Computed values

crystal  space group  method  remark  mixing energy relative to TiSi₂ and TiGe₂ in the Fddd structure [meV atom⁻¹]
TiSiGe  Fdd2  vdW-DF2  doubtful: it includes the strain energy of another functional's geometry  35.34